Cu [Fm-3m], in uniaxial strain normal to (110), lateral lattice held by DFT-PBEsol (remark: past the first instability in r2SCAN) → true tensile stress (at 51% tensile strain) 23.5 GPa, true tensile stress (at 54% tensile strain) 23.4 GPa, true tensile stress (at 57% tensile strain) 23.3 GPa, true tensile stress (at 60% tensile strain) 23.1 GPa
GaAs [F-43m], under a constant hydrostatic tension of 2 GPa, in tension along [111], other stresses relaxed, stress and strain counted from the hydrostatic state by DFT-r2SCAN → true tensile stress (at 1% tensile strain) 1.31 GPa, true tensile stress (at 2.5% tensile strain) 3.14 GPa, true tensile stress (at 5% tensile strain) 5.88 GPa, true tensile stress (at 7.5% tensile strain) 8.15 GPa, true tensile stress (at 10% tensile strain) 9.82 GPa, true tensile stress (at 12.5% tensile strain) 10.7 GPa
rhodium metal (Rh) [Fm-3m], in tension along [100], other stresses relaxed by RPBE (remark: past the first instability in r2SCAN) → true tensile stress (at 12.5% tensile strain) 26.5 GPa, true tensile stress (at 15% tensile strain) 28.3 GPa, true tensile stress (at 17.5% tensile strain) 29.4 GPa, true tensile stress (at 20% tensile strain) 30.2 GPa, true tensile stress (at 22.5% tensile strain) 31.0 GPa, true tensile stress (at 25% tensile strain) 31.6 GPa
TaN [P-6m2], WC-type structure, in tension along [2-1-10], other stresses relaxed by RPBE → true tensile stress (at 30% tensile strain) 55.6 GPa
nickel monoaluminide (NiAl) [Pm-3m], in uniaxial strain normal to (100), lateral lattice held by RPBE (remark: past the first instability in r2SCAN) → true tensile stress (at 39% tensile strain) 27.0 GPa, true tensile stress (at 42% tensile strain) 27.6 GPa, true tensile stress (at 45% tensile strain) 28.1 GPa, true tensile stress (at 48% tensile strain) 28.5 GPa, true tensile stress (at 51% tensile strain) 28.8 GPa, true tensile stress (at 54% tensile strain) 28.9 GPa
boron nitride (BN) [F-43m], in tension along [111], other stresses relaxed by RPBE → true tensile stress (at 1% tensile strain) 8.90 GPa, true tensile stress (at 2.5% tensile strain) 21.0 GPa, true tensile stress (at 5% tensile strain) 37.8 GPa, true tensile stress (at 7.5% tensile strain) 49.2 GPa, true tensile stress (at 8.8% tensile strain) 51.5 GPa, true tensile stress (at 9.6% tensile strain) 52.1 GPa
tungsten disilicide (WSi2) [I4/mmm], C11b structure, in tension along [110], other stresses relaxed by DFT-r2SCAN (remark: past the first instability in r2SCAN) → true tensile stress (at 27.5% tensile strain) 42.2 GPa
aluminum nitride (AlN) [P63mc], wurtzite structure, in uniaxial strain normal to (11-20), lateral lattice held by DFT-r2SCAN → true tensile stress (at 18% tensile strain) 46.4 GPa, true tensile stress (at 21% tensile strain) 49.3 GPa
InP [F-43m], in uniaxial strain normal to (110), lateral lattice held by DFT-PBEsol → true tensile stress (at 18% tensile strain) 12.5 GPa, true tensile stress (at 21% tensile strain) 13.1 GPa, true tensile stress (at 24% tensile strain) 13.4 GPa, true tensile stress (at 27% tensile strain) 13.3 GPa, true tensile stress (at 30% tensile strain) 13.1 GPa, true tensile stress (at 33% tensile strain) 12.7 GPa
indium(III) arsenide (InAs) [F-43m], in tension along [100], other stresses relaxed by RPBE → true tensile stress (at 30% tensile strain) 11.6 GPa, true tensile stress (at 32.5% tensile strain) 11.7 GPa, true tensile stress (at 35% tensile strain) 11.5 GPa, true tensile stress (at 37.5% tensile strain) 11.0 GPa
platinum dialuminide (PtAl2) [Fm-3m], fluorite-type structure, in tension along [110], other stresses relaxed by DFT-PBEsol (remark: past the first instability in r2SCAN) → true tensile stress (at 18.8% tensile strain) 23.2 GPa
niobium metal (Nb) [Im-3m], in tension along [100], other stresses relaxed by RPBE (remark: past the first instability in r2SCAN) → true tensile stress (at 20% tensile strain) 15.5 GPa
aluminum (Al) [Fm-3m], under a constant hydrostatic tension of 2 GPa, in tension along [100], other stresses relaxed, stress and strain counted from the hydrostatic state by DFT-PBEsol → true tensile stress (at 1% tensile strain) 0.65 GPa, true tensile stress (at 2.5% tensile strain) 1.62 GPa, true tensile stress (at 5% tensile strain) 3.11 GPa, true tensile stress (at 7.5% tensile strain) 4.45 GPa, true tensile stress (at 10% tensile strain) 5.69 GPa, true tensile stress (at 12.5% tensile strain) 6.79 GPa
tungsten (W) [Im-3m], under a constant hydrostatic pressure of 4 GPa, in tension along [111], other stresses relaxed, stress and strain counted from the hydrostatic state by DFT-PBEsol → true tensile stress (at 1% tensile strain) 3.84 GPa, true tensile stress (at 2.5% tensile strain) 8.95 GPa, true tensile stress (at 5% tensile strain) 16.5 GPa, true tensile stress (at 7.5% tensile strain) 22.7 GPa, true tensile stress (at 10% tensile strain) 27.1 GPa, true tensile stress (at 12.5% tensile strain) 31.1 GPa
Si3N4 [P63/m], β-Si3N4-type structure, in tension along [2-1-13], other stresses relaxed by DFT-PBEsol → true tensile stress (at 15% tensile strain) 37.5 GPa, true tensile stress (at 16.2% tensile strain) 38.6 GPa, true tensile stress (at 16.9% tensile strain) 39.4 GPa, true tensile stress (at 17.5% tensile strain) 39.5 GPa
hafnium mononitride (HfN) [Fm-3m], in tension along [100], other stresses relaxed by RPBE → true tensile stress (at 1% tensile strain) 4.98 GPa, true tensile stress (at 2.5% tensile strain) 11.2 GPa, true tensile stress (at 5% tensile strain) 19.0 GPa, true tensile stress (at 7.5% tensile strain) 24.1 GPa